With DFT-r2SCAN, we obtain for melt-quenched amorphous Fe₀.₆₇B₀.₁₉Nb₀.₀₇Ti₀.₀₇ (remark: a learned potential made the glass; the density missed its lab check) a mean coordination by solid-angle shells of 12.230 and a mean bond length by solid-angle shells of 2.528 Å. With r2SCAN + spin-orbit coupling, we obtain for TiFe₆Ga₆ in No. 71 an orbital moments (spins along a, Ti) of -0.015 μB and an orbital moments (spins along b, Ti) of -0.011 μB.